With r²SCAN+U, we obtain for Ti5Cu2O11 (No. 2) (spin-unpolarized) a density of 3.86 g/cm³. With DFT-r2SCAN, we obtain for BaSnAs2 (C2/c) a density of 5.27 g/cm³, an energy above competing phases of -3 meV/atom and a cohesive energy of 3.54 eV/atom. With r²SCAN+rVV10, we obtain for Bi4Ag3CaBa8O24 (No. 221) a density of 7.42 g/cm³, an energy above competing phases of 58 meV/atom, a cohesive energy of 4.58 eV/atom and a states at Fermi level of 0.24 per eV per atom. Calculations on KPd2As2 (Pnma) with DFT-r2SCAN yield a density of 6.23 g/cm³, a cohesive energy of 3.37 eV/atom and a states at Fermi level of 0.496 per eV per atom. With r²SCAN+U, we obtain for ordered RbFeSn0.5Si2.5O8 (No. 1) a density of 3.25 g/cm³. Calculations on CsGaC9Te2 (P21/c) with r²SCAN+rVV10 yield a density of 3.68 g/cm³, an energy above competing phases of 44 meV/atom, a cohesive energy of 6.25 eV/atom and a states at Fermi level of 0.01 per eV per atom. With DFT-r2SCAN, we obtain for Sr21B6N20 (No. 6) a density of 4.20 g/cm³ and a cohesive energy of 4.63 eV/atom. Calculations on Hf4C3Sb2 (No. 164) (spin-unpolarized) with DFT-r2SCAN yield a density of 10.42 g/cm³, a cohesive energy of 6.81 eV/atom and a states at Fermi level of 0.152 per eV per atom. Calculations on Mg4CuO5 (No. 139) with DFT-r2SCAN yield a density of 4.30 g/cm³, an energy above competing phases of 38 meV/atom, a cohesive energy of 4.99 eV/atom and a states at Fermi level of 0.09 per eV per atom. With r²SCAN+rVV10, we obtain for BeGeSb2 (I-42d) a density of 5.37 g/cm³, an energy above competing phases of 16 meV/atom and a cohesive energy of 3.36 eV/atom. With DFT-r2SCAN, we obtain for BaCaSiO4 (Pnma) a density of 4.59 g/cm³, an energy above competing phases of 33 meV/atom and a cohesive energy of 6.15 eV/atom. With DFT-r2SCAN, we obtain for CoLu3 (No. 62) a density of 10.47 g/cm³, an energy above competing phases of 9 meV/atom, a cohesive energy of 4.52 eV/atom and a states at Fermi level of 0.94 per eV per atom. Calculations on TaHfMg3La3O12 (No. 1) with DFT-r2SCAN yield a density of 6.90 g/cm³, an energy above competing phases of 61 meV/atom and a cohesive energy of 6.69 eV/atom. Calculations on In2Pd (No. 225) with DFT-r2SCAN yield a density of 8.54 g/cm³, an energy above competing phases of 9 meV/atom, a cohesive energy of 3.45 eV/atom and a states at Fermi level of 0.37 per eV per atom. With DFT-r2SCAN, we obtain for GaTiW3Si8N16 (P-6m2) a density of 5.37 g/cm³, an energy above competing phases of 114 meV/atom, a cohesive energy of 6.06 eV/atom and a states at Fermi level of 0.14 per eV per atom. With r²SCAN+rVV10, we obtain for ReCuAgCl6 (No. 146) a density of 4.80 g/cm³, an energy above competing phases of 29 meV/atom and a cohesive energy of 3.37 eV/atom.